formula & space group & method & number of electrons in occupied 4d states per Pd atom & normalized first moment of the occupied Pd 4d projected density of states about EF [eV] & number of electrons in occupied 3d states per Cu atom & normalized first moment of the occupied Cu 3d projected density of states about EF [eV] & number of electrons in occupied 4s states per Ge atom & normalized first moment of the occupied Ge 4s projected density of states about EF [eV] \\
\hline
Ca2Pd5Cu2Ge & P4/mbm & r2SCAN & 9.5 & -2.87 & 9.8 & -2.69 & 1.5 & -8.59 \\